Computed values

- ordered Hg0.5Zn0.5Te (P3m1, trigonal): DFT-PBEsol (remark: doubtful: so small a gap may close between the k-points) median energy of the optical transitions 3.156 eV
- Na2LiAg3C6 (R32, rhombohedral): HSE06+BSE median energy of the optical transitions 5.195 eV
- ordered Cd0.8Zn0.2S (I-4m2, tetragonal), -0.8% biaxial strain in the (001) plane: DFT-PBEsol median energy of the optical transitions 5.644 eV, energy relative to the unstrained cell 0.638 meV/atom, mean in-plane stress, positive in tension -0.451 GPa
- Ga4Al2N5P (Cm, monoclinic), at 6 GPa: LAK median energy of the optical transitions 7.783 eV
- SrO2 (Pnma), +1.6% biaxial strain in the (001) plane: DFT (r2SCAN) median energy of the optical transitions 10.10 eV, mean in-plane stress, positive in tension 1.425 GPa
- Rb2GeClBr3 (Immm, orthorhombic), on the lattice of Cs2GeClBr3: DFT (r2SCAN) median energy of the optical transitions 5.417 eV
- Li2CuSbS4 (Pc, monoclinic), +2% biaxial strain in the (001) plane: DFT (r2SCAN) median energy of the optical transitions 4.914 eV, energy relative to the unstrained cell 3.743 meV/atom, mean in-plane stress, positive in tension 1.518 GPa
- HgZn7S6Se2 (P3m1): DFT (r2SCAN) median energy of the optical transitions 6.333 eV
- Al4CO4 (Cmc21), -0.5% uniaxial strain along [100]: v2-sregTM median energy of the optical transitions 9.119 eV
- KInC2O6 (R-3, rhombohedral): mBJ median energy of the optical transitions 15.29 eV
- rhombohedral PbZrO3 (R3c, rhombohedral): DFT-PBEsol median energy of the optical transitions 6.153 eV
- Li3NbO4 (I-43m, cubic): MGGAC median energy of the optical transitions 9.456 eV
- CdGa2Te4 (P-42m), on the lattice of MgGa2Te4: DFT-PBEsol median energy of the optical transitions 3.493 eV
- MgHf2O5 (Cmcm, orthorhombic): DFT (r2SCAN) median energy of the optical transitions 10.01 eV
- downeyite (SeO2): Hartree-Fock median energy of the optical transitions 17.75 eV
- Hf3ZrSe8 (R-3m): BEEF-vdW median energy of the optical transitions 2.713 eV
- MgAl2O4 spinel (Fd-3m): DFT (r2SCAN) median energy of the optical transitions 13.90 eV
- PbSnO3 (R-3, rhombohedral): N12 median energy of the optical transitions 6.069 eV
- Rb3CoH6 (Fm-3m, cubic), +2.4% biaxial strain in the (111) plane: DFT (r2SCAN) median energy of the optical transitions 6.874 eV, energy relative to the unstrained cell 2.356 meV/atom, mean in-plane stress, positive in tension 1.109 GPa
- AlB4N5 (Imm2): DFT-PBEsol median energy of the optical transitions 11.09 eV
- orthorhombic CaZrO3, +1.6% uniaxial strain along [010]: DFT (r2SCAN) median energy of the optical transitions 8.678 eV, energy relative to the unstrained cell 2.396 meV/atom, uniaxial stress, positive in tension 3.897 GPa
- K2MgCl2I2 (I4/mmm, tetragonal), at 1.5 GPa: DFT (r2SCAN) median energy of the optical transitions 8.746 eV
- Zn5CdSiO8 (Immm, orthorhombic): DFT (r2SCAN) median energy of the optical transitions 9.105 eV
- Pb3Be3S2Se4 (Cm, monoclinic): DFT-PBEsol median energy of the optical transitions 4.099 eV, hole mass (harmonic mean over directions) 0.530 m_e
- ZnTe (P42/mnm, tetragonal): mTASK median energy of the optical transitions 5.811 eV
- YbI2 (Pnnm, orthorhombic), +5.4% shear strain between [001] and [100]: HSE06+BSE median energy of the optical transitions 6.027 eV
- RbIF6 (R-3m, rhombohedral): HSE06+BSE median energy of the optical transitions 8.579 eV
- BiF3 (Cmcm, orthorhombic): r²SCAN+rVV10 median energy of the optical transitions 8.544 eV
- Yb2FeH6 (Fm-3m, cubic): DFT-PBEsol median energy of the optical transitions 6.689 eV, Poisson's ratio (Hill average) 0.206, longitudinal speed of sound in a polycrystal 4.058 km/s, transverse speed of sound in a polycrystal 2.470 km/s, elastic Debye temperature 395.4 K
- chalcopyrite AgAlSe2, -0.8% uniaxial strain along [110]: DFT (r2SCAN) median energy of the optical transitions 5.856 eV, energy relative to the unstrained cell 0.273 meV/atom, uniaxial stress, positive in tension -0.436 GPa
- N (P63/mmc), at 0.5 GPa: HSE06+BSE median energy of the optical transitions 12.47 eV
- 4H-SnS2 (P63mc), +1% uniaxial strain along [11-20]: mTASK median energy of the optical transitions 7.254 eV